Computed values

Calculations on the reaction Mo(CO)₆(g) + 8 SiHCl₃(g) → MoSi₂(s) + 6 SiCl₄(g) + 6 CO(g) + 4 H₂(g) with r²SCAN+rVV10//rev-vdW-DF2 (remark: this method missed its lab check, putting depositions too far uphill) yield a reaction energy (electronic) of 3.77 eV, a thermodynamic driving force as ΔG of reaction at 200 °C, each gas at 1 bar of -0.50 eV, a thermodynamic driving force as ΔG of reaction at 300 °C, each gas at 1 bar of -1.29 eV and a thermodynamic driving force as ΔG of reaction at 400 °C, each gas at 1 bar of -2.08 eV. With r²SCAN+rVV10//rev-vdW-DF2, we obtain for the reaction Mo(C6H6)2(g) + 9 CH3OH(g) → Mo(s) + 9 CO(g) + 12 CH4(g) (remark: this method missed its lab check, putting depositions too far uphill) a reaction energy (electronic) of 0.13 eV, a thermodynamic driving force as ΔG of reaction at 200 °C, each gas at 1 bar of -8.54 eV, a thermodynamic driving force as ΔG of reaction at 300 °C, each gas at 1 bar of -10.10 eV and a thermodynamic driving force as ΔG of reaction at 400 °C, each gas at 1 bar of -11.64 eV. Calculations on the reaction Ir(CH2CHCH2)(CO)3(g) + 19/4 O2(g) → Ir(s) + 6 CO2(g) + 2 H2(g) + 1/2 H2O(g) with RPBE//rev-vdW-DF2 (remark: this method missed its lab check, putting depositions too far uphill) yield a reaction energy (electronic) of -20.24 eV, a thermodynamic driving force as ΔG of reaction at 200 °C, each gas at 1 bar of -21.61 eV, a thermodynamic driving force as ΔG of reaction at 300 °C, each gas at 1 bar of -21.86 eV and a thermodynamic driving force as ΔG of reaction at 400 °C, each gas at 1 bar of -22.11 eV. Calculations on the reaction 1/4 [CuCl]4(g) + 1/4 B2H6(g) → Cu(s) + 1/2 BHCl2(g) + 1/2 H2(g) with r²SCAN+rVV10//rev-vdW-DF2 (remark: this method missed its lab check, putting depositions too far uphill) yield a reaction energy (electronic) of -0.58 eV, a thermodynamic driving force as ΔG of reaction at 200 °C, each gas at 1 bar of -0.89 eV, a thermodynamic driving force as ΔG of reaction at 300 °C, each gas at 1 bar of -0.94 eV and a thermodynamic driving force as ΔG of reaction at 400 °C, each gas at 1 bar of -0.99 eV. Calculations on the reaction Rh(Me-amd)(CO)2(g) + 2 H2O(g) → Rh(s) + CH3NC(CH3)NCH2(g) + 2 CO2(g) + 5/2 H2(g) (Me-amd: N,N'-dimethylacetamidinate) with optB88-vdW//rev-vdW-DF2 (remark: this method missed its lab check, putting depositions too far uphill) yield a reaction energy (electronic) of 0.92 eV, a thermodynamic driving force as ΔG of reaction at 200 °C, each gas at 1 bar of -0.85 eV, a thermodynamic driving force as ΔG of reaction at 300 °C, each gas at 1 bar of -1.11 eV and a thermodynamic driving force as ΔG of reaction at 400 °C, each gas at 1 bar of -1.38 eV. With RPBE//rev-vdW-DF2, we obtain for the reaction CoH(PF3)4(g) + 7/6 (CH3)2NNH2(g) → Co(s) + 4 PF3(g) + HCN(g) + 4/3 CH4(g) + 4/3 NH3(g) (remark: this method missed its lab check, putting depositions too far uphill) a reaction energy (electronic) of 0.07 eV, a thermodynamic driving force as ΔG of reaction at 200 °C, each gas at 1 bar of -4.46 eV, a thermodynamic driving force as ΔG of reaction at 300 °C, each gas at 1 bar of -5.32 eV and a thermodynamic driving force as ΔG of reaction at 400 °C, each gas at 1 bar of -6.16 eV. Calculations on the reaction Ni(tmeda)Cl2(g) + 1/2 CH3OH(g) → Ni(s) + tmeda(g) + 1/2 CO(g) + 2 HCl(g) (tmeda: tetramethylethylenediamine) with rev-vdW-DF2 (remark: this method missed its lab check, putting depositions too far uphill) yield a reaction energy (electronic) of 1.44 eV, a thermodynamic driving force as ΔG of reaction at 200 °C, each gas at 1 bar of -0.37 eV, a thermodynamic driving force as ΔG of reaction at 300 °C, each gas at 1 bar of -0.68 eV and a thermodynamic driving force as ΔG of reaction at 400 °C, each gas at 1 bar of -0.99 eV. Calculations on the reaction Ti(CH3)Cl3(g) + 2 SiHCl3(g) + 4 H2(g) → TiSi2(s) + CH4(g) + 9 HCl(g) with optB88-vdW//rev-vdW-DF2 (remark: this method missed its lab check, putting depositions too far uphill) yield a reaction energy (electronic) of 6.47 eV, a thermodynamic driving force as ΔG of reaction at 200 °C, each gas at 1 bar of 4.70 eV, a thermodynamic driving force as ΔG of reaction at 300 °C, each gas at 1 bar of 4.32 eV and a thermodynamic driving force as ΔG of reaction at 400 °C, each gas at 1 bar of 3.94 eV. Calculations on the reaction Ru(EtCp)(dmpd)(g) + CH3OH(g) → Ru(s) + Hdmpd(g) + EtCpH(g) + HCHO(g) (EtCpH: 1-ethylcyclopentadiene, Hdmpd: 2,4-dimethyl-1,3-pentadiene, dmpd: 2,4-dimethylpentadienyl) with RPBE//rev-vdW-DF2 (remark: this method missed its lab check, putting depositions too far uphill) yield a reaction energy (electronic) of 0.14 eV, a thermodynamic driving force as ΔG of reaction at 200 °C, each gas at 1 bar of -1.00 eV, a thermodynamic driving force as ΔG of reaction at 300 °C, each gas at 1 bar of -1.21 eV and a thermodynamic driving force as ΔG of reaction at 400 °C, each gas at 1 bar of -1.42 eV.